Compound; Space group; Case; Functional; Remark; Result
In2PSb; C2; (100) surface, slab thickness = 17.5 Å; DFT-LDA; doubtful: it includes the strain energy of another functional's geometry; specific surface energy 0.64 J m-2
beta-tellurium trioxide; -; Al-for-Te substitution (Al_Te), 1/8 substitution; r²SCAN; -; "unit-cell edge length a 4.925 Å; lattice constant c 13.17 Å; mean dopant-site bond length (CN = 6) 1.877 Å; relative change in volume per atom -0.118 %"
Ta2NbP; -; (010) film, about 14 Å thick (on the ordered crystal's own axes); HSE03; -; average DOS within approximately ±0.2 eV of the Fermi level 0.558 states/eV per atom
TiPtCuAl; F-43m; (110) surface, slab thickness = 4.3 Å; mTASK; -; work function Φ 4.14 eV
Bi3SbS2Te4; Pm; -; DFT-LDA; doubtful: the gap is so narrow that the bands may be inverted; hole effective mass mh* harmonically averaged over directions 0.187 m_e
Hf4TaSSe9; P1; neutral Se-site vacancy (V_Se) (site 2 of 9), 30-atom supercell, referenced to the pure elements; mBEEF; doubtful: it includes the strain energy of another functional's geometry; ΔEf 2.80 eV
Li2ZnSiS4; I-4; (100) surface, slab thickness = 13.8 Å; HSE; -; calculated direct gap Eg,dir 4.219 eV
Rh3CuAl4; Pmmm; Ni-for-Cu substitution (Ni_Cu), 1/4 substitution; r²SCAN; -; "unit-cell edge length a 2.956 Å; b lattice parameter 4.208 Å; lattice constant c 8.432 Å; mean dopant-site bond length (CN = 8) 2.546 Å; relative change in volume per atom -0.508 %"
Hf2VGe2; P4/mbm; -; HSE; -; volume per atom 17.1 Å^3/atom
Li2AlGaTe4; Pc; -; r²SCAN; -; E_form -0.81 eV atom⁻¹
WNi7; P-6m2; Co substituting for Ni (site 3 of 3), 1 in 21; HSE; doubtful: a missing or small moment may come from starting with too little spin, or none; ΔE_sub 0.88 eV
CdSn4Te5; I4; (110) surface, slab thickness = 7.0 Å; r²SCAN; -; IP 4.45 eV
RbMnBr3; P63/mmc; -; r²SCAN; not the ground state; magnetization M 1.00 μB/atom
Ti5Co6Zn; Immm; (001) surface, 18.6 Å film; GGA-PBEsol; -; "mean nearest-neighbour distance 2.456 Å; height difference between the highest and lowest nuclei in the film 16.77 Å; minimum atomic pair distance r_min 2.312 Å"
AgAu3Al2; Amm2; -; r²SCAN; -; E_form -0.26 eV atom⁻¹
Ag3SiF7; Cm; -; DD-RSH-CAM; doubtful; calculated largest energy gap near the Fermi level 5.621 eV